Simulation summary

Calculations on atomic Al adsorbed on Al/Ni-terminated NiAl(110) precovered with 6.4 O per nm² (simulation cell of 0.94 nm² in the surface plane) with rev-vdW-DF2 (remark: the search may have missed a lower arrangement of the layer) yield a minimum adsorbate–surface Al–Ni distance of 2.65 Å and a shortest Al(adsorbate)–Al(surface) bond length of 2.74 Å.

Calculations on Si [Fd-3m] (compressed along the [111] axis, cell otherwise free to relax) with DFT-r2SCAN yield a shortest Si–Si bond length at peak stress among bonds present in the unstrained crystal of 2.24 Å and a longest Si–Si bond length at peak stress (bonds as defined in the unstrained crystal) of 2.34 Å.

With ωB97M-V//ωB97X-D3(BJ), we obtain for the gas-phase ion-pair formation e⁻ + WO(OMe)2 → WO(OMe)⁻ + OCH3⁺ (rearranged) + e⁻ (remark: not checked against measurements; a ground state's spin is unsure) a thermochemical threshold Eth(0 K) of 10.58 eV.

Calculations on an O atom (bonded to 1 In, 1 Ga and 2 Zn; 3.76 Å from the defect) at interstitial H (charge +1; as a hydroxyl; nearest metals Zn at 2.3 Å, In at 2.6 Å, Ga at 2.6 Å, Zn at 2.7 Å and In at 3.0 Å) in amorphous InGaZnO4 (cooled at 270 K/ps) with DFT-r2SCAN (remark: not checked against measurements; a learned potential made the glass; without the cell's charged background, about 0.2 eV higher per unit of positive charge; with the core hole its sign may differ) yield an initial-state O 1s core-level binding energy shift relative to the O average in the defect-free film of -0.04 eV and an O 1s binding energy shift in the initial-state approximation, relative to the same atom without the defect of 0.03 eV.

Calculations on the gas-phase reaction AlCl2(NCO) → AlCl2 + NCO with a collision-limit estimate on PBE0-D3(BJ) (remark: not checked against measurements) yield an upper-limit estimate of log10(k∞ / s⁻¹) at T = 200 °C of -35.3, an upper-limit estimate of log10(k∞ / s⁻¹) at T = 300 °C of -25.9 and an upper-limit estimate of log10(k∞ / s⁻¹) at T = 400 °C of -19.3.

Calculations on the gas-phase reaction GaCl2(OAc) → GaCl2 + OAc with PBE0-D3(BJ) yield a minimum Ga-O distance to the leaving ligand in the reactant of 1.968 Å, a longest Ga-O contact to the leaving ligand before dissociation, in the reactant of 1.972 Å, a total Wiberg-Mayer bond order to the dissociating ligand of 0.84, a Q_Bader(L), L = leaving ligand, reactant geometry of -0.62 e and an electronic dissociation energy to frozen fragments of 443 kJ/mol.

Calculations on the reaction [C6H6N]* + Ru(tmm)(CO)3 → [C6H6N]Ru(tmm)(CO)2* + CO (Ru(tmm)(CO)3 = tricarbonyl(trimethylenemethane)ruthenium) at a full inhibitor layer of aniline (bound by aniline + OH* → C6H6N* + H2O; 2.3 per nm²), less one molecule per cell, on hydroxylated m-ZrO2(-111) with 4.5 bridging OH/nm² (lateral cell area: 1.33 nm²) with optB88-vdW//r²SCAN+rVV10 (remark: not checked against measurements; the separated products may be too high) yield a ΔE, separated reactants → separated products of 0.74 eV.

Calculations on the gas-phase dissociative ionization e⁻ + CF3COF → CF3CO⁺ + F + 2 e⁻ (parent molecule: trifluoroacetyl fluoride) with ωB97M-V//ωB97X-D3(BJ) yield a thermochemical threshold Eth(0 K) of 13.65 eV.

With r²SCAN on r²SCAN+rVV10 geometries, we obtain for a surface Hf atom (bonded to 6 O, and to O of the adsorbate; 1.6 Å below the adsorbate-free surface's top heavy atom; one of 2 alike) beside the adsorbed product of the step O-H* + Hf(OMe)4 → O-Hf(OMe)3* + MeOH on hydroxylated (-111) surface of monoclinic HfO2 with 2.3 terminal and 2.3 bridging OH groups per nm² (adsorbate coverage of 0.76 per nm²) (remark: the product may have lower forms) a Bader atomic charge q(Hf) in the electronic ground state of 2.67 e and a Hf Bader charge (core-hole state, incl. hole charge) of 2.83 e.

Calculations on the gas-phase reaction SiMe3(NC4H8) + NH3 → SiMe3(NH2) + pyrrolidine (NC4H8: pyrrolidino) with r²SCAN-D4//PBE0-D3(BJ) (remark: not checked against measurements; the barrier from the reactants' complex may be much higher) yield an enthalpy of activation at 298 K (one step, relative to separated reactants) of 120.4 kJ/mol.

With B2GP-PLYP-D3(BJ)//ωB97X-D3(BJ), we obtain for gaseous NiOCl⁻ (triplet, anion of: chlorooxonickel) (remark: the singlet is spin-contaminated, so the true gap is probably about twice this) an E(singlet) − E(triplet) of 0.46 eV.

Calculations on wurtzite GaN containing 33.3 at.% lanthanum relative to total cations ((0001) epitaxial film, +2% biaxial strain, alloy modeled by one Ga32La16N48 SQS) with r²SCAN+rVV10 yield a volume/cation of 28.70 Å³, a lattice parameter ratio c/a of 1.546, a ⟨u⟩ of 0.3897 and a mean of the two in-plane normal stresses (positive in tension) of 3.5 GPa.